## tetragonal LaCu2Ga2 (space group I4/mmm)
the RPA on formation and cohesion (on PBEsol's orbitals) results
ΔEf^RPA: -0.47 eV atom⁻¹

## AgI2 (space group P-3m1)
r2SCAN+rVV10 results
net magnetization: 0.00 μB per atom